Simulation summary

harmonic transition-state theory on r²SCAN+rVV10//rev-vdW-DF2 gives the dissociation of adsorbed HCHO into adsorbed HCO and H on Ru(10-15) (remark: the same calculation in rev-vdW-DF2 missed its lab check on barriers) a decadic logarithm of the forward rate coefficient in s⁻¹ at 200 °C of 12.1, a decadic logarithm of the forward rate coefficient in s⁻¹ at 300 °C of 12.3, a decadic logarithm of the forward rate coefficient in s⁻¹ at 400 °C of 12.4, a log10 of the reverse rate constant in s⁻¹ at 300 °C, per site at unit coverages of 5.5 and a log10 of the reactive sticking probability at 300 °C of 0.0.

harmonic transition-state theory on rev-vdW-DF2 gives the surface reaction NH3* + Br* ⟶ NH2* + HBr* on the Mo(111) slab (remark: this method missed its lab check on barriers) a base-10 logarithm of the per-site forward rate constant in s⁻¹ at 200 °C and unit coverages of -7.2, a base-10 logarithm of the per-site forward rate constant in s⁻¹ at 300 °C and unit coverages of -3.7, a base-10 logarithm of the per-site forward rate constant in s⁻¹ at 400 °C and unit coverages of -1.3 and a log10 of the reverse rate constant in s⁻¹ at 300 °C, per site at unit coverages of 11.3.